First-principles data

With r2SCAN with spin-orbit coupling, by independent particles and with the shift to HSE06's gap, where absorption reaches 1 per μm, we obtain for the strontium gold oxide Sr2AuO3 in C2/m, #12 (gap: HSE06, wavelength: 589, thickness: 500) (remark: by direct transitions alone, 0.10 eV above the indirect gap) an absorption onset (α = 1 μm⁻¹) with SOC of 2.34 eV.